Computed values

Within r2SCAN+rVV10, the etch step (*O)SiF3 + HBr(g) → *OH + SiBrF3(g) (HBr breaking the last Si-O back bond; once the site has reacted with 1 HF) on hydroxylated α-quartz SiO2(0001) (9.7 geminal silanols/nm²) (1.44 nm² cell) is found to have a calculated E_gap (thin slab, incl. surface states, before reaction) of 6.26 eV, a calculated energy gap Eg of the thin slab with its surface states at the transition state of 5.52 eV and a calculated thin-slab band gap including surface states after the reaction step and removal of any gaseous product of 6.24 eV. Within r2SCAN+rVV10, the etch step F2(g) → F (on a further Si) + F (on the site's neighbour Si), with the surface's As-Si and Si-Si parted (the first reaction of F2 near the Si-Si back bond of (*Si)2(*SiF)SiF; doped with As; As in place of a subsurface Si, two bonds from the site) on Si(100)(2×1) with two F atoms per dimer (one on each Si) (1.18 nm² cell) (remark: a state is metallic, and so sensitive to the k-mesh; its k-points omit Γ, so the gap may be too wide) is found to have a calculated E_gap (thin slab, incl. surface states, before reaction) of 0.00 eV.